Computed values

compound & space group & theory & remark & result \\
\hline
FrHPo & Amm2 & r2SCAN+rVV10 & - & formation energy from the elements -0.58 eV atom⁻¹ \\
NiAuBi$_3$ & P2$_1$/m & r2SCAN+rVV10 & - & interband ε$_2$ at 3 eV 17; interband ε$_2$ at 5 eV 6.7 \\
V$_{12}$AlAs$_3$ & Pmmm & r²SCAN & - & electric field gradient (EFG) V$_{zz}$ at aluminum nuclei 0.23 ×10²¹ V/m²; asymmetry parameter of the electric field gradient at Al 0.43; magnitude of the Al quadrupole coupling constant 0.808 MHz; highest pure quadrupole resonance frequency of aluminum 0.234 MHz \\
La$_2$Y$_4$Ge$_3$O$_2$ & I4/mmm & r²SCAN & - & μ_0M_s 0.058 T; Fermi-level spin polarization 36 % \\
Ru2ZnGe & Fm-3m & r²SCAN & - & μ_0M_s 0.084 T; Fermi-level spin polarization -16 % \\
Ti4AuZn3 & Pmma & r²SCAN & - & maximum ρλ over the transport axes 29.9 ×10⁻¹⁶ Ω m²; transport spin polarization -13 % \\
Pd$_5$Bi & Cmme & r²SCAN & - & average QTAIM charge of Pd -0.14 e; average QTAIM charge of Bi 0.69 e \\
In2Ga9Al & P4/mmm & r²SCAN & - & free-carrier plasma frequency 8.12 eV; rms electron group velocity at E$_F$ 11.2 ×10⁵ m/s; product of resistivity and mean free path 8.93 ×10⁻¹⁶ Ω m²; ħω_p,min 5.51 eV; maximum plasma frequency 9.14 eV; ρ × λ (best axis) 7.28 ×10⁻¹⁶ Ω m² \\
C$_{21}$H$_{30}$AgF$_6$Sb & R3 & r2SCAN+rVV10 & - & conduction-band density-of-states effective mass 2.6 mₑ; N$_C$ (300 K) 1.1e+20 cm⁻³; energy separation between the two lowest conduction bands 0.98 eV; effective mass of holes 8.6 mₑ; DOS effective mass m*$_{DOS}$ (holes) 9.2 mₑ; N$_V$ (300 K) 7e+20 cm⁻³ \\
Y$_3$Mn$_2$C$_6$ & P6$_3$/m & r2SCAN + spin-orbit coupling & - & anisotropy constant K -0.28 MJ/m³; magnetic anisotropy energy (MAE) -0.12 meV per magnetic atom; total spin magnetisation (μ₀M_spin) 0.24 T \\
ordered ScSe$_{0.5}$S$_{0.5}$ & R$\bar{3}$m & r²SCAN & - & electric field gradient (EFG) V$_{zz}$ at scandium nuclei 0.15 ×10²¹ V/m²; asymmetry parameter of the electric field gradient at Sc 0.00; magnitude of the Sc quadrupole coupling constant 0.774 MHz; highest pure quadrupole resonance frequency of scandium 0.166 MHz; electric field gradient (EFG) V$_{zz}$ at selenium nuclei 2.61 ×10²¹ V/m²; asymmetry parameter of the electric field gradient at Se 0.00 \\
TlBa$_2$MnCl$_8$ & P$\bar{1}$ & r2SCAN+U+rVV10 & - & magnitude of the spin contribution to the manganese magnetic moment in the presence of SOC 3.78 μB; total spin moment (SOC included) 4.00 μB per formula unit \\
K2URuO6 & Fm-3m & r²SCAN & - & electric field gradient (EFG) V$_{zz}$ at potassium nuclei -0.13 ×10²¹ V/m²; asymmetry parameter of the electric field gradient at K 0.00; magnitude of the K quadrupole coupling constant 0.183 MHz; highest pure quadrupole resonance frequency of potassium 0.092 MHz; electric field gradient (EFG) V$_{zz}$ at ruthenium nuclei 8.17 ×10²¹ V/m²; asymmetry parameter of the electric field gradient at Ru 0.00 \\
BaErFe4O7 & C2 & HSE & 4f moments left out & size of the largest magnetic moment inside any iron atomic sphere 3.59 μB; size of the largest magnetic moment inside any oxygen atomic sphere 0.22 μB \\
6H-perovskite Ba$_3$LaRu$_2$O$_9$ & - & r²SCAN & - & number of electrons in occupied 4d states per Ru atom 5.7; mean energy of the filled ruthenium 4d states measured from the valence band edge -4.30 eV; number of electrons in occupied 2p states per O atom 4.9; mean energy of the filled oxygen 2p states measured from the valence band edge -3.27 eV \\
GdNi$_4$RhH$_7$ & F$\bar{4}$3m & r²SCAN & - & Ni–H nearest-neighbor distance 1.62 Å; Rh–H nearest-neighbor distance 1.79 Å; Gd–H nearest-neighbor distance 2.63 Å \\
Sr$_2$InTiS$_5$ & Cmc2$_1$ & r²SCAN & - & ratio of bulk to shear moduli (K/G) 1.74; longitudinal sound velocity v$_L$ 4.69 km/s; speed of sound (transverse waves) 2.68 km/s; average elastic wave velocity v$_m$ 2.97 km/s; Debye temperature 310 K; glass limit of κ$_{lat}$ 0.69 W/(m·K) \\
C$_2$H$_6$MnO$_6$S & Fddd & r2SCAN+U+rVV10 & - & average QTAIM charge of Mn 1.64 e; average QTAIM charge of H 0.24 e; average QTAIM charge of C 0.50 e; average QTAIM charge of O -1.36 e; average QTAIM charge of S 4.09 e \\
Tl2VHCl6 & P21/c & r2SCAN+U+rVV10 shifted to the HSE06 gap & - & refractive index at 589 nm for light polarized at 32° to a 1.90; refractive index along the b axis at 589 nm 2.04; refractive index n for 589 nm light polarised at 55° to the c axis 2.17 \\
LiAlP$_4$O$_{12}$ & Pbcn & r²SCAN & - & formation energy from the elements -2.53 eV atom⁻¹ \\
Cu$_6$ScO$_8$ & Fm$\bar{3}$m & r²SCAN & - & magnitude of the Sc quadrupole coupling constant 2.96 MHz; highest pure quadrupole resonance frequency of scandium 0.635 MHz; electric field gradient (EFG) V$_{zz}$ at oxygen nuclei -10.5 ×10²¹ V/m²; asymmetry parameter of the electric field gradient at O 0.17; magnitude of the O quadrupole coupling constant 6.47 MHz; highest pure quadrupole resonance frequency of oxygen 1.93 MHz \\
Hf$_2$ZrAgN & P4/mmm & r²SCAN & - & unscreened plasma energy of the conduction electrons 4.06 eV; lowest of the three principal unscreened plasma energies 3.96 eV; lowest plasmon excitation energy 15.54 eV; solar-weighted absorptance of an optically thick sample 49 %; visible light transmittance of a 10 nm film 24 %; hyperbolic window width 0.00 eV \\
Ag$_2$V$_2$O$_7$ & C2/c & r²SCAN & - & V–O nearest-neighbor distance 1.65 Å; Ag–O nearest-neighbor distance 2.09 Å \\
Cr$_8$Ir & I4/mmm & r²SCAN & - & DOS at E$_F$ 0.81 per eV per atom \\
In$_{12}$Ga$_4$Rh$_2$O$_{15}$ & Pmn2$_1$ & r²SCAN & - & valence-band separation E$_{v1}$ − E$_{v2}$ 0.00 eV \\
Ca$_4$AgIn$_3$ & P4/mmm & r²SCAN & - & ε$_1$ at 633 nm -9.1; imaginary part of the dielectric function at 633 nm 9.2 \\
Y$_2$Ru$_5$AlSi$_2$ & P4/mbm & r²SCAN & - & interband ε$_2$ at 0.5 eV 53; interband ε$_2$ at 0.75 eV 22; interband ε$_2$ at 1 eV 19; interband ε$_2$ at 1.25 eV 14; interband ε$_2$ at 1.5 eV 14; interband ε$_2$ at 2 eV 13 \\
Y$_2$Ir$_3$AuSi$_4$ & P$\bar{4}$m2 & r²SCAN & - & free-carrier plasma frequency 4.24 eV; rms electron group velocity at E$_F$ 5.00 ×10⁵ m/s; product of resistivity and mean free path 14.2 ×10⁻¹⁶ Ω m²; ħω_p,min 2.17 eV; maximum plasma frequency 4.96 eV; ρ × λ (best axis) 10.4 ×10⁻¹⁶ Ω m² \\
GdHCl$_2$ & P6$_3$/mmc & HSE & - & theoretical bandgap 5.34 eV \\
Cu$_3$FeCmTi$_3$O$_{12}$ & R$\bar{3}$ & r2SCAN+U shifted to the HSE06 gap & - & static refractive index n(0) 2.41; ion-clamped dielectric constant 5.80; refractive index at 589 nm 2.54; long-wavelength refractive-index anisotropy 0.020; Δn at 589 nm 0.020; reciprocal dispersive power 12 \\
NiPtZn$_2$ & P4/mmm & r²SCAN & - & ε$_1$ at 633 nm -7.1; imaginary part of the dielectric function at 633 nm 17 \\
C32H34N2O2S2 & P-1 & HSE & - & theoretical direct gap E$_g$^dir 1.51 eV; theoretical fundamental gap including spin–orbit effects 1.11 eV \\